DFT results

(10-10)-oriented Y₃CuSnS₇ surface (#173) by r2SCAN meta-GGA → surface energy 0.58 J/m2
Fe2Sn (R-3m) by r2SCAN meta-GGA → max. atomic moment 2.75 μB, saturation magnetization 1.29 T, magnitude of the spin polarisation P at the Fermi energy 8 %, energy of the lowest non-ferromagnetic order relative to the ferromagnetic state 7 meV per magnetic atom
ullmannite-type BiIrSe by DD-r²SCANH with spin-orbit coupling → theoretical E_g 0.83 eV
Cs2Hf4Zr2C3O6 (P21/c) by r2SCAN meta-GGA → V/N 15.8 A^3/atom
CaGaI₃ (#62) by r2SCAN meta-GGA → modulus of rigidity (G) 5 GPa, Young's modulus (Y) 13 GPa
La₂Ti₃O₉ (#197) by r2SCAN meta-GGA → formation energy per atom -3.47 eV per atom
CuTi₈Sn₇F₄₈ (#123) by HSE06 hybrid DFT → theoretical band gap including spin-orbit coupling 1.26 eV
BHS (#160) by r²SCAN+rVV10 → modulus of rigidity (G) 30 GPa, Young's modulus (Y) 72 GPa
Zr4Mn3Fe2Ni2Ru (Amm2) by r2SCAN meta-GGA → formation energy per atom -0.24 eV per atom
Be₄GeSi₂BC₃N (#160), point defect Hᵢ by a hydrogen-like model (on r²SCAN's band mass) (remark: a hydrogen-like estimate) → acceptor ionization energy 0.03 eV, deepest defect level measured from the nearest band edge 0.03 eV
TlPaO₃ (#221) by r²SCAN+rVV10 → V/N 16.6 A^3/atom
Mg3Zn11O14 (R3) by HSE06 hybrid DFT → theoretical minimum direct energy gap 3.51 eV
MoReIr₂ (#25) by r²SCAN with the RPA's correction → mean energy of a vacancy set including the random-phase approximation correction 3.64 eV
Ti₃Cu₄Sn₄ (#121) by r2SCAN meta-GGA → ρ_calc 6.80 g cm⁻³, ΔE vs. competing phases 39 meV atom⁻¹, cohesive energy per atom 4.02 eV per atom
ordered CdSe₀.₂₅S₀.₇₅ (#221) by HSE06 hybrid DFT → theoretical minimum direct energy gap 1.72 eV, theoretical band gap including spin-orbit coupling 0.70 eV
(210)-oriented A15 Mo₃Ge surface by r2SCAN meta-GGA → surface energy 2.66 J/m2
KAu₃S₂ (#164) by HSE06 hybrid DFT → theoretical E_g 2.31 eV
BaSiP₂ (#15), point defect V_{P} by a hydrogen-like model (on r²SCAN's band mass) (remark: a hydrogen-like estimate) → E_C − E_D (HSE06) 0.01 eV
4H-silver by r²SCAN+rVV10 → formation energy per atom 0.00 eV per atom
LuAP (#62) by r2SCAN meta-GGA → ρ_calc 8.37 g cm⁻³, ΔE vs. competing phases 8 meV atom⁻¹, cohesive energy per atom 6.90 eV per atom; vs experiment: density 8.34 g/cm³ (perovskite, single crystal)
NaLiSc₂Te₄ (#66) by r²SCAN+rVV10 → formation energy per atom -1.36 eV per atom
Ta3Sb5O16 (P1) by r2SCAN meta-GGA → V/N 13.5 A^3/atom
CsSc₂ZrTe₂ (#123) by DFT (PBEsol) → bulk modulus B 47 GPa
In₂GaN₃ (#8) by r2SCAN meta-GGA → shallow-donor binding energy in the hydrogenic effective-mass approximation 6.2 meV, a_B* of a hydrogen-like donor 91.3 angstrom, static relative permittivity ε_r screening a point charge 12.7